* Si adatom on Fe2P-structured Pd2Si(0001) with mixed Pd–Si termination, most stable termination, unreconstructed: DFT (PBEsol) (remark: the same calculation in r2SCAN missed its lab check on pure metals' adatoms; the crystal distorts easily, so it may depend on the cell) diffusion barrier E_m 1.02 eV, diffusion activation energy including the defect formation energy, for the stoichiometric crystal at 300 °C 1.80 eV
* interstitial B at the (211) twin boundary in θ-CuAl2, one impurity atom per 0.74 nm²: DFT (PBEsol) (remark: not checked against measurements) Rice-Wang strengthening energy per solute atom (positive = strengthening, negative = embrittling), solute in its most stable site on either fracture surface 0.29 eV
* InSb [F-43m], γ-line for a rigid shift of 1/2[1-10] on the (111) plane, cut between bilayers, i.e. shuffle set: LDA on r2SCAN geometries (remark: not checked against measurements) unstable stacking fault energy γ_usf with in-plane relaxation also allowed 568 mJ/m²
* second transition state in the aqueous cleavage of the Ge-H bond of Ge(GeH3)F2-H (a cluster model of germanium) by HF, 3 further explicit waters, etchant at 1 mol/L, associative path; at this point: Ge-H breaks and H transfer: ωB97M-V/SMD//B3LYP-D4 Ge(central)–H(leaving) Wiberg index 0.33, partial charge on the central Ge from IAO population analysis 1.36 e, IAO charge q(H) of the leaving atom -0.22 e
* 4H-SiC, Bi_C, 4H, hex. C site, net charge +1, 1E+20 defects/cc, excl. free-carrier scattering: r2SCAN + T-matrix and Boltzmann transport (remark: this method missed its lab check on dopants that give free carriers) mean phonon-defect scattering rate at 2 THz (mass perturbation only) 6.1 ns⁻¹, mean phonon-defect scattering rate at 3 THz (mass perturbation only) 93 ns⁻¹, mean phonon-defect scattering rate at 4 THz (mass perturbation only) 930 ns⁻¹, mean phonon-defect scattering rate at 6 THz (mass perturbation only) 120 ns⁻¹, mean phonon-defect scattering rate at 8 THz (mass perturbation only) 61 ns⁻¹, mean phonon-defect scattering rate at 12 THz (mass perturbation only) 80 ns⁻¹
* amorphous InGaZnO4, Zn atom (bonded to 4 O; 3.76 Å from the defect) at an O vacancy holding one H (charge -1; as H on metal; the missing O was bonded to 3 In and 1 Ga; nearest metals Ga at 2.0 Å, Ga at 2.2 Å, In at 2.3 Å, In at 2.3 Å and In at 2.9 Å): DFT (r2SCAN) (remark: not checked against measurements; a learned potential made the glass; metals trap two of the electrons, and in HSE06 such forms are almost never as stable as charge +1; includes a lasting rearrangement of the glass; without the cell's charged background, about 0.2 eV higher per unit of positive charge; with the core hole its sign may differ) initial-state Zn 1s core-level binding energy shift relative to the Zn average in the defect-free film 0.34 eV, initial-state Zn 1s core-level binding energy shift relative to the same atom in the defect-free structure 0.13 eV
* Nb at the [1-10] Σ19 (116) symmetric tilt grain boundary in bcc Mo, solute on the Mo site 2.6 Å away from the interface plane, boundary area of 0.61 nm² per solute atom: DFT (r2SCAN) (remark: this method missed its lab check) solute segregation energy, referenced to a substitutional site in bulk Mo (negative values favour segregation) 0.10 eV
* wurtzite AlN alloyed with La at 33.3% of the cation sites, (0001) thin film under 0% biaxial strain, one quasirandom Al32La16N48 supercell: DFT (r2SCAN) (remark: the same calculation in r2SCAN+rVV10 missed its lab check) high-frequency dielectric constant perpendicular to the c axis 5.97, ε_zz^∞ (z ∥ c) 5.95
* amorphous indium gallium zinc oxide with an atomic ratio of In:Ga:Zn = 3:1:1, Zn atom (neighbours O at 1.90, 1.91, 1.98 and 2.11 Å; nearest metal In at 3.06 Å; 2.87 Å from the defect) at interstitial H (charge +1; as a hydroxyl; nearest metals In at 2.6 Å, In at 2.7 Å, Zn at 2.9 Å, In at 2.9 Å and In at 3.1 Å): LAK on r2SCAN geometries (remark: such values missed their lab check; a learned potential made the glass) nuclear quadrupole coupling constant C_Q of ⁶⁷Zn 33.7 MHz, η (EFG) 0.13
* one Mo atom on a substrate-free 1H-NbS2 single layer with an isolated S vacancy in the upper atomic plane of S, deposited from above, final relaxed position: rev-vdW-DF2 (remark: the same calculation in r2SCAN+rVV10 missed its lab check) Δz from the sheet mid-plane (positive upward) 1.87 Å
* gaseous PMe2Ph, name: dimethyl(phenyl)phosphine: ωB97M-V//ωB97X-D3(BJ) E(cation//cation) − E(cation//neutral) -0.67 eV
* bare NiO(100) surface, reaction Ni* + 2 H(Me2amd)(g) → Ni vacancy holding 2 H + Ni(Me2amd)2(g) (Me2amd = N,N'-dimethylacetamidinate) at a top Ni atom (originally bonded to 5 O), 1.38 nm² surface cell: r2SCAN+rVV10 (remark: this method missed its lab check on which materials etch) energy of the overall reaction per atom removed 1.00 eV
* Ga2O3 (amorphous), Ga atom (neighbours O at 1.89, 1.91, 1.97 and 2.07 Å; H at 1.60 Å; nearest metal Ga at 2.93 Å; 1.6 Å from the defect) at an O vacancy holding two H (charge 0; as two H on metals; the missing O was bonded to 3 Ga; nearest metals Ga at 1.7 Å, Ga at 1.9 Å, Ga at 2.1 Å, Ga at 2.9 Å and Ga at 3.2 Å): r2SCAN ΔSCF (remark: not checked against measurements; a learned potential made the glass) ΔBE(Ga 2p) relative to the Ga mean in the defect-free film 0.16 eV
* amorphous In-Ga oxide (In:Ga = 1:1), In atom (with a share of the trapped electrons; neighbours O at 2.08, 2.11 and 2.27 Å; nearest metal Ga at 2.65 Å; 1.47 Å from the defect) at an O vacancy holding one H (charge -1; as H on metal; the missing O was bonded to 1 In and 2 Ga; nearest metals In at 1.5 Å, Ga at 1.7 Å, Ga at 2.7 Å, Ga at 3.5 Å and In at 3.7 Å): DFT (r2SCAN) (remark: a learned potential made the glass; metals trap two of the electrons, and in HSE06 such forms are almost never as stable as charge +1) increase in s-electron count within the atomic sphere relative to the same atom without the defect 0.19
* α-Ti3AlC2, J ∥ [11-20] on (0001), single crystal, Fuchs-Sondheimer-type diffuse surfaces with p = 0: r2SCAN + a Boltzmann size-effect model (remark: not checked against measurements; its bulk resistivity comes from a calculation that missed its lab check) resistivity of a 5 nm wide square wire at 295 K 36.2 μΩ·cm, resistivity of a 10 nm wide square wire at 295 K 24.0 μΩ·cm, resistivity of a 20 nm wide square wire at 295 K 17.8 μΩ·cm
* L10 PdZn, r2SCAN-optimized geometry: r2SCAN + spin-orbit coupling + Boltzmann transport with a constant relaxation time (remark: the same calculation in r2SCAN missed its lab check on Hall coefficients for a constant mean free path; the mean Hall coefficient's sign depends on the scattering that is assumed; so anisotropic that a polycrystal's value can lie far from the mean) ordinary R_H (B ∥ a, B → 0, 295 K) -0.186 ×10⁻¹⁰ m³/C, weak-field ordinary Hall constant at 295 K for a c-axis field (positive if hole-like) 1.22 ×10⁻¹⁰ m³/C, ordinary ⟨R_H⟩ (295 K, B → 0, orientation average) 0.282 ×10⁻¹⁰ m³/C